Computed values

Within r2SCAN, Ta4Ni9Cu3 (Pmm2) is found to have an interband ε2 at 0.5 eV of 31, an interband ε2 at 0.75 eV of 29, an interband ε2 at 1 eV of 27, an interband ε2 at 1.25 eV of 28, an interband ε2 at 1.5 eV of 29 and an interband ε2 at 2 eV of 25. tetragonal LaScCo₄B₄ (P4/mmm) was studied in r2SCAN, where its interband ε2 at 0.5 eV equals 40, its interband ε2 at 0.75 eV equals 59, its interband ε2 at 1 eV equals 45, its interband ε2 at 1.25 eV equals 28, its interband ε2 at 1.5 eV equals 22 and its interband ε2 at 2 eV equals 20. Within r2SCAN, Zr4AgAuC2 (Amm2) is found to have an interband ε2 at 3 eV of 11 and an interband ε2 at 5 eV of 9.2. Ca2PtAlO6 (P21/c) was studied in r2SCAN, where its interband ε2 at 3 eV equals 1.9 and its interband ε2 at 5 eV equals 5.5. tetragonal Nb₂IrPd (P4/mmm) was studied in r2SCAN, where its interband ε2 at 0.5 eV equals 28, its interband ε2 at 0.75 eV equals 30, its interband ε2 at 1 eV equals 30, its interband ε2 at 1.25 eV equals 42, its interband ε2 at 1.5 eV equals 38 and its interband ε2 at 2 eV equals 28. Sr2ZrPd3Sb4 (P-4m2) was studied in r2SCAN, where its interband ε2 at 3 eV equals 11 and its interband ε2 at 5 eV equals 8.6. Within r2SCAN, BaCaB12 (Fm-3m) is found to have an interband ε2 at 3 eV of 5.9 and an interband ε2 at 5 eV of 8.3. cubic Y₂IrPd (Fm-3m) was studied in r2SCAN, where its interband ε2 at 3 eV equals 7.2 and its interband ε2 at 5 eV equals 13. tetragonal MnNi₂AgN (P4/mmm) was studied in r2SCAN, where its interband ε2 at 0.5 eV equals 67, its interband ε2 at 0.75 eV equals 34, its interband ε2 at 1 eV equals 22, its interband ε2 at 1.25 eV equals 20, its interband ε2 at 1.5 eV equals 17 and its interband ε2 at 2 eV equals 20. orthorhombic CaPd₃Al₅ (Cmcm) was studied in r2SCAN, where its interband ε2 at 3 eV equals 10 and its interband ε2 at 5 eV equals 5.3. cubic Zr₄Rh₂N (Fd-3m) was studied in r2SCAN, where its interband ε2 at 3 eV equals 17 and its interband ε2 at 5 eV equals 8.5. Within r2SCAN, CaSc6Se8 (Fm-3m) is found to have an interband ε2 at 0.5 eV of 2.5, an interband ε2 at 0.75 eV of 3.9, an interband ε2 at 1 eV of 5.8, an interband ε2 at 1.25 eV of 2.9, an interband ε2 at 1.5 eV of 1.8 and an interband ε2 at 2 eV of 0.58. orthorhombic Ni₃IrGe₂ (Pmc2₁) was studied in r2SCAN, where its interband ε2 at 3 eV equals 13 and its interband ε2 at 5 eV equals 9.4. ZrPd2Cd (Fm-3m) was studied in r2SCAN, where its interband ε2 at 3 eV equals 14 and its interband ε2 at 5 eV equals 11. orthorhombic Ca₂AuZn₅ (Cmcm) was studied in r2SCAN, where its interband ε2 at 0.5 eV equals 99, its interband ε2 at 0.75 eV equals 72, its interband ε2 at 1 eV equals 56, its interband ε2 at 1.25 eV equals 35, its interband ε2 at 1.5 eV equals 25 and its interband ε2 at 2 eV equals 15. Within r2SCAN, orthorhombic Zr₅Ga (Cmmm) is found to have an interband ε2 at 0.5 eV of 81, an interband ε2 at 0.75 eV of 63, an interband ε2 at 1 eV of 53, an interband ε2 at 1.25 eV of 43, an interband ε2 at 1.5 eV of 34 and an interband ε2 at 2 eV of 23. Within r2SCAN, MgGa3 (Pm-3m) is found to have an interband ε2 at 3 eV of 8.3 and an interband ε2 at 5 eV of 1.8. hexagonal ScInAl (P-6m2) was studied in r2SCAN, where its interband ε2 at 0.5 eV equals 28, its interband ε2 at 0.75 eV equals 36, its interband ε2 at 1 eV equals 37, its interband ε2 at 1.25 eV equals 33, its interband ε2 at 1.5 eV equals 28 and its interband ε2 at 2 eV equals 18. Within r2SCAN, tetragonal Hf₅In₂Al (I4/mmm) is found to have an interband ε2 at 3 eV of 15 and an interband ε2 at 5 eV of 11. tetragonal Ni₂AuAl (P4/mmm) was studied in r2SCAN, where its interband ε2 at 0.5 eV equals 17, its interband ε2 at 0.75 eV equals 38, its interband ε2 at 1 eV equals 75, its interband ε2 at 1.25 eV equals 67, its interband ε2 at 1.5 eV equals 41 and its interband ε2 at 2 eV equals 21. hexagonal Mg₂RhSi (P6₃/mmc) was studied in r2SCAN, where its interband ε2 at 3 eV equals 9.9 and its interband ε2 at 5 eV equals 6.6. Within r2SCAN, tetragonal ScMgPd₂ (P4/mmm) is found to have an interband ε2 at 0.5 eV of 56, an interband ε2 at 0.75 eV of 21, an interband ε2 at 1 eV of 13, an interband ε2 at 1.25 eV of 11, an interband ε2 at 1.5 eV of 10 and an interband ε2 at 2 eV of 10. tetragonal Ca₂CuZn (P4/mmm) was studied in r2SCAN, where its interband ε2 at 3 eV equals 7.4 and its interband ε2 at 5 eV equals 3.6. tetragonal FeCoPt₂ (I4/mmm) was studied in r2SCAN, where its interband ε2 at 0.5 eV equals 8.9, its interband ε2 at 0.75 eV equals 14, its interband ε2 at 1 eV equals 19, its interband ε2 at 1.25 eV equals 30, its interband ε2 at 1.5 eV equals 33 and its interband ε2 at 2 eV equals 32.